Simulation summary

At the r2SCAN+rVV10 level, a surface Cu atom (bonded to 9 Cu, and to 2 C of the adsorbate; 0.1 Å above the adsorbate-free surface's top heavy atom; one of 2 alike) beside intact adsorbed 3-hexyne on bare Cu(111) (coverage 0.67 per nm²) shows a min. Cu-Cu bond distance of 2.46 Å, a longest Cu-Cu bond distance of 2.78 Å, a shortest surface–adsorbate Cu–C distance of 2.09 Å and a max. Cu-C bond length (substrate-adsorbate) of 2.12 Å.